| Crystal | Case | Method | Total IAO charge on the outer water molecules [e] |
|---|---|---|---|
| aqueous [AsO3(C2H3O2)]²⁻ | tetrahedral, singlet, ligand bound by 1 carboxyl O; ligand, in any protonation state: acetate | ωB97M-V/SMD//B3LYP-D4 with 12 explicit outer waters | -0.67 |
| aqueous species WO(C2HO4)(C2O4)2(H2O)⁻ | pentagonal bipyramidal, singlet, ligand bound by 5 carboxyl O, protonated at carboxyl O; ligand, in any protonation state: oxalate | ωB97M-V/SMD//B3LYP-D4 with 12 explicit outer waters | 0.16 |
| aqueous species Ag(C2H3O2)(OH)⁻ | linear, singlet, ligand bound by 1 carboxyl O; ligand, in any protonation state: acetate | ωB97M-V/SMD//B3LYP-D4 with 12 explicit outer waters | -0.45 |
| [Zn(C6H12NO4)(H2O)2]+ in water | octahedral, singlet, ligand bound by 2 alcohol OH, 1 amine N and 1 carboxyl O, protonated at coordinated alcohol O ×2; ligand, in any protonation state: bicinate | ωB97M-V/SMD//B3LYP-D4 with 12 explicit outer waters | 0.19 |